Simulation summary

[r2SCAN] B3 beryllium telluride: VBM-referenced Fermi energy at the hole-doping limit = -0.97 eV, n-type dopability limit below the conduction-band minimum (CBM) = 0.61 eV